We ran transition-state theory on HSE06-D3(BJ)//r2SCAN+rVV10 on the reaction H2O(g) → OH* + H* (dissociative adsorption) at two bonded surface atoms (bare Si and bare Si) on H/Si(110) surface, H-covered everywhere but the reaction site (1.25 nm² slab cell) (remark: r2SCAN+rVV10 missed its lab check on barriers) and found that its base-10 logarithm of the per-site rate (s⁻¹, per free site) of barrier crossing from the gas at 1 Torr and 400 °C is 4.4, its base-10 logarithm of the per-site rate (s⁻¹, per free site) of barrier crossing from the gas at 1 Torr and 600 °C is 3.8, its base-10 logarithm of the per-site rate (s⁻¹, per free site) of barrier crossing from the gas at 1 Torr and 800 °C is 3.6, its base-10 logarithm of the per-site rate (s⁻¹, per free site) of barrier crossing from the gas at 1 Torr and 1000 °C is 3.4, its log10 of the rate constant in s⁻¹ from the adsorbed state at 400 °C is 9.2 and its log10 of the rate constant in s⁻¹ from the adsorbed state at 600 °C is 10.0.